Simulation summary

r2SCAN gives the (411) surface plane of Sm3Au3Bi4 [No. 220] (remark: may be polar) a surface energy of 0.87 J/m2.
r2SCAN predicts that the (01-15) surface plane of Ag2ZrTeO6 [No. 148] has a surface energy of 1.13 J/m2.